Calculated properties

When an In atom (neighbours O at 2.12, 2.19, 2.20, 2.21 and 2.26 Å; H at 2.06 Å; nearest metal In at 3.22 Å; 2.06 Å from the defect) at interstitial H (charge -1; as H on metal; nearest metals In at 2.1 Å, In at 2.1 Å, Zn at 2.7 Å, Ga at 2.7 Å and In at 2.7 Å) in amorphous InGaZnO4 is calculated with r²SCAN ΔSCF (remark: not checked against measurements; a learned potential made the glass; usually not the lowest form at this charge; without the cell's charged background, about 0.2 eV higher per unit of positive charge), the In 3d BE shift vs. mean In BE of the defect-free film is 0.13 eV.